DFT results

We ran PET-MAD-S 1.6 (machine-learned potential) on rhombohedral ordered Sr0.5Ca1.5Ag3Ge (#160) and found that its bulk modulus B_0 is 60 GPa. When orthorhombic ordered W0.5Mo0.5Pt (#47) is calculated with PBEsol, the bulk modulus B_0 is 316 GPa.